Calculated properties

PBEsol on HSE06 geometries run on zinc-blende SiGe in F-43m, Au on Si's site, an ordered alloy, charge 0, spin 1/2, about Cs symmetry, nucleus: Ge with 3 Si at 2.35 to 2.39 Å and 1 Au at 2.43 Å, 4.06 Å from the atom with the most spin (remark: not the lowest state that a search found; the ground state is unsure; sensitive to the k-mesh) finished: N↑ − N↓ in the atom's Voronoi cell = 0.021 electrons